K2CuGa3Se6 in C2/c by r2SCAN+rVV10 => avg. Bader charge (K) 0.82 e, avg. Bader charge (Cu) 0.40 e, avg. Bader charge (Ga) 1.08 e, avg. Bader charge (Se) -0.88 e